Calculated properties

When N$_{3}$Ta$_{2}$W [P$\bar{6}$, hexagonal] is calculated with r²SCAN, the ρ is 14.46 g cm⁻³, the average nearest-neighbour interatomic distance is 2.072 Å, the cell length a is 5.182 Å, the lattice constant c is 2.903 Å and the average distance from the W site to its 6 nearest neighbors is 2.154 Å.